Compound; Space group; Case; Theory; Remark; Result
m-HfO2; -; nitrogen at an interstitial site (N_i), charge +2, spin 1/2, about C1 symmetry, nucleus: Hf with 7 O at 2.02 to 2.24 Å and 1 N at 2.59 Å, 2.59 Å from the atom with the most spin; r2SCAN on HSE06 geometries; the isotropic part lacks core polarization; "isotropic hyperfine coupling constant of ¹⁷⁷Hf 12.0 MHz; axial hyperfine constant b of hafnium-177 with A∥ = a + 2b 0.83 MHz"
monoclinic InGaZnO4; P2/m; interstitial nitrogen (N_i) diffusion, with its cations ordered, path: the lowest for long-range travel along one line, charge +3; hybrid DFT (HSE06); not checked against measurements; migration barrier 1.10 eV
second activated complex formed when an aqueous OH⁻ ion cleaves the silicon–oxygen bond of the SiO2 model compound Si(OH)2F-OSi(OH)3; -; "no further explicit waters, etchant at 1 mol/L, associative path; at this point: Si-O breaks"; ωB97M-V/SMD//B3LYP-D4; -; "Si-O WBO (bond to leaving group) 0.17; IAO net charge q(Si) of the central atom 1.96 e; IAO-derived partial atomic charge on the O being displaced -1.12 e"
gaseous Ti(SiH3)Cl2; -; name: dichloro(silyl)titanium; ωB97M-V//ωB97X-D3(BJ); not checked against measurements; adiabatic electron affinity 2.35 eV